Simulation summary

Q: What does LAK on r²SCAN geometries give for an O atom (neighbours Ga at 1.85 Å (which has 3 O), Ga at 1.91 Å (4 O), In at 2.40 Å (5 O); 2.74 Å from the defect) at an O vacancy holding one H (charge 0; as H on metal; the missing O was bonded to 2 Ga and 1 Zn; nearest metals Ga at 1.7 Å, Ga at 1.8 Å, Zn at 3.1 Å, Zn at 3.4 Å and In at 3.8 Å) in amorphous InGaZnO4 of low density (5.24 g/cm³) (remark: not checked against measurements; a learned potential made the glass; this form is never the stable one in HSE06)?
A: The Fermi contact coupling A_iso of ¹⁷O is -51.3 MHz, the smallest-magnitude principal component of the oxygen-17 hyperfine interaction is -38.6 MHz, the ¹⁷O hyperfine tensor eigenvalue of second-largest magnitude is -38.8 MHz and the ¹⁷O hyperfine coupling Azz (largest-magnitude principal value) is -76.5 MHz.